gaseous Hf(OMe)4(CO) by PBE0-D3(BJ) -> molecular dipole 0.75 D, E_HOMO -7.40 eV, calculated E_LUMO − E_HOMO 6.48 eV, ZPVE 448.5 kJ/mol, molar entropy under standard conditions of pressure, 298 K 643 J/(mol K), harmonic wavenumber of the strongest infrared band 1228 cm^-1
F-substituted GaN(0001) (8.6 OH replaced per nm², top Ga initially 75% OH-capped and 25% H₂O-capped), 1.05 nm² cell by rev-vdW-DF2//r²SCAN+rVV10 (remark: the polar slab has an unscreened field; the starting surface has a lower form) -> vacuum potential energy step change from the unmodified surface, relative to the deep-slab potential 1.68 eV